Calculations on ordered Sn0.25Ge0.75 (R3m) (uniaxially strained by -0.5% along [11-20]) with MACE-MPA-0 (machine-learned potential) yield a strain energy per atom of 0.149 meV/atom and a uniaxial normal stress (compression negative) of -0.364 GPa.
With DFT-PBEsol, we obtain for Ge2BiSb3Te8 (Cm) (uniaxially strained by -0.8% along [100]) a strain energy per atom of 0.296 meV/atom and a uniaxial normal stress (compression negative) of -0.376 GPa.
Calculations on a 2D slab of SnSe2 (under an in-plane biaxial strain of -1.2%) with revPBE yield a strain energy per atom of 3.132 meV/atom and a mean in-plane stress (σ_xx + σ_yy)/2 (negative in compression) of -0.902 N/m.
Calculations on SnSSe (P6_3mc) (biaxially strained by -0.8% in the (0001) plane) with DFT (LDA) yield a strain energy per atom of 1.335 meV/atom and a half-trace of the in-plane stress tensor (compression negative) of -1.176 GPa.